Simulation summary

compound & space group & case & functional & result \\
\hline
Fe$_{3}$CoPdNi & P4mm & - & r2SCAN & net magnetization 1.97 Bohr magnetons per atom \\
K$_{2}$CdSnI$_{6}$ & R3 & +2% biaxial strain in the (0001) plane & r2SCAN & volume per atom 43.4 Å^3/atom \\
Sc$_{4}$IrCoPt$_{2}$ & R$\bar{3}$m & on the lattice of Sc4IrCoNi2 & PBEsol & net magnetization 0.06 Bohr magnetons per atom \\
Ti$_{3}$Ni$_{3}$PtBi$_{4}$ & Cm & - & r2SCAN & ΔH$_{f}$ -0.38 eV per atom \\